First-principles data

Hf2Cu3Ga [Fmmm]; r2SCAN; occupation n_5d per Hf atom 3.2; DOS-weighted average of E − E_F over occupied Hf 5d states -2.45 eV; occupation n_3d per Cu atom 9.6; DOS-weighted average of E − E_F over occupied Cu 3d states -3.44 eV; occupation n_4s per Ga atom 1.2; DOS-weighted average of E − E_F over occupied Ga 4s states -7.05 eV
Fe2NbBr8 [C2/m, no. 12]; r2SCAN+U+rVV10 shifted to the HSE06 gap; n(0) 2.16; high-frequency relative permittivity 4.68; index of refraction n for 589 nm light 2.44; long-wavelength birefringence 0.307; birefringence value (Δn) at λ = 589 nm 0.733; direct absorption onset at α = 1 μm⁻¹ 1.62 eV
Ba3InBi3 [Cmce, no. 64]; r2SCAN+rVV10; electron effective mass 0.45 m_0
Sr3IrZn2 [Pnma, no. 62]; r2SCAN; mean net atomic charge of Sr from Bader analysis 1.24 e; mean net atomic charge of Ir from Bader analysis -1.86 e; mean net atomic charge of Zn from Bader analysis -0.93 e